{"formula": "monoclinic Ag₂ZnAsSeS₃", "sg": "Cm, #8", "case": "Cm order with 67% unlike pairs", "xc": "PBEsol", "density of states within about 0.4 eV of the Fermi level [states/eV per atom]": 0.313, "energy relative to the P1 order [meV/atom]": 12.89}
{"formula": "Sn4TiSe8Te2", "sg": "P3m1", "xc": "r2SCAN+rVV10", "density of states within about 0.4 eV of the Fermi level [states/eV per atom]": 0.273}